PET-OMAD-S (machine-learned potential) predicts that the (001) surface of Ag4TeO5 in I4/m (7.8 Å film) has a surface energy γ of 0.5 J/m2. r2SCAN+rVV10 predicts that the (100) surface of UO3 in P212121 (5.2 Å film) has a surface energy γ of 0.7 J/m2. GGA-PBEsol predicts that the (110) face of ZrPdAg in I4mm, No. 107 (9.8 Å thick film) has a surface energy γ of 1.6 J/m2. BLYP gives the (100) face of Mg3Rh2Zn4 in C2/m, No. 12 (8.3 Å thick film) (remark: doubtful: it includes the strain energy of another functional's geometry) a surface energy γ of 1.1 J/m2. vdW-DF2 predicts that the (110) face of Ru2CoCuAl2 in P4/mmm, No. 123 (8.2 Å thick film) (remark: doubtful: it includes the strain energy of another functional's geometry) has a surface energy γ of 1.4 J/m2. HSE predicts that the (001) face of Ti6CO2 in Pnnm, No. 58 (8.9 Å thick film) (remark: doubtful: it includes the strain energy of another functional's geometry) has a surface energy γ of 2.0 J/m2. r²SCAN gives the (110) face of KO in Cmce, No. 64 (7.2 Å thick film) a surface energy γ of 0.4 J/m2. MACE-MPA-0 (machine-learned potential) gives the (100) face of PtNi6Zn2 in C2/m, No. 12 (7.6 Å thick film) a surface energy γ of 2.0 J/m2. MACE-MPA-0 (machine-learned potential) gives the (11-20) face of CoCu3 in P-6m2, No. 187 (3.7 Å thick film) a surface energy γ of 1.7 J/m2. vdW-DF2 predicts that the (100) face of Ag3CuIn in Pnma, No. 62 (13.9 Å thick film) (remark: doubtful: it includes the strain energy of another functional's geometry) has a surface energy γ of 0.6 J/m2. HSE predicts that the (100) face of LaCu2GaSn in P4/nmm, No. 129 (10.9 Å thick film) (remark: doubtful: it includes the strain energy of another functional's geometry) has a surface energy γ of 1.2 J/m2. HSE predicts that the (11-20) face of YGaN2 in P3m1, No. 156 (5.3 Å thick film) has a surface energy γ of 1.0 J/m2. GGA-PBEsol predicts that the (110) face of Ba2Rh in P4_2/mnm, No. 136 (10.1 Å thick film) has a surface energy γ of 0.4 J/m2. GGA-PBEsol predicts that the (010) face of La3Pd2Sn4 in C2/m, No. 12 (9.4 Å thick film) has a surface energy γ of 1.1 J/m2. r²SCAN predicts that the (001) face of FeSeS in P2_13, No. 198 (8.3 Å thick film) has a surface energy γ of 1.0 J/m2. r²SCAN predicts that the (110) face of La2Ti2O7 in C2/m, No. 12 (11.6 Å thick film) has a surface energy γ of 0.8 J/m2.